Formula & Symmetry & Case & Method & Cell volume per atom [Å³/atom] \\
\hline
Pb2Ge2STe3 & R3m & - & N12 & 28.8 \\
Nowotny–Juza lithium zinc arsenide & - & -1% [110] uniaxial strain & SCAN+rVV10 & 16.8 \\